r²SCAN run on Cs2MgFe(CN)6 (cesium magnesium hexacyanoferrate(II)) (Fm-3m) finished: 11 component of the elastic stiffness tensor in Voigt notation = 120 GPa, 12 component of the elastic stiffness tensor in Voigt notation = 22.0 GPa, 44 component of the elastic stiffness tensor in Voigt notation = 7.5 GPa
r²SCAN run on Zn2SnSiN4 (I-4) finished: 11 component of the elastic stiffness tensor in Voigt notation = 254 GPa, 12 component of the elastic stiffness tensor in Voigt notation = 136 GPa, 13 component of the elastic stiffness tensor in Voigt notation = 147 GPa, 33 component of the elastic stiffness tensor in Voigt notation = 257 GPa, 44 component of the elastic stiffness tensor in Voigt notation = 132 GPa, 66 component of the elastic stiffness tensor in Voigt notation = 124 GPa